NiTeSe [P3m1, #156], neutral vacant Te site (Va$_\text{Te}$), pure-element reservoirs, 27-atom supercell
functional: optB88-vdW
remark: doubtful: it includes the strain energy of another functional's geometry
E$_{f}$: 1.09 eV

rock-salt RbH(110) surface [Fm$\bar{3}$m, #225], 16.8 Å thick layer
functional: optB86b-vdW
E$_{vac}$ − E$_{VBM}$: 3.32 eV

PtAuIn$_{4}$(11$\bar{2}$0) surface [R$\bar{3}$m, #166], 4.6 Å thick layer
functional: GGA-PBE
density of electronic states g(E) within roughly 0.2 eV on either side of the Fermi level: 0.537 states/eV per atom

Al$_{5}$P$_{3}$As$_{2}$ [Cm, #8], neutral vacant P site (Va$_\text{P}$) (site 3 of 3), 30-atom host supercell
functional: PBE0
calculated largest energy gap near the Fermi level: 0.826 eV
calculated energy separation between the highest filled and lowest empty states: 0.000 eV
highest spin magnetic moment among all atomic sites: 0.072 μB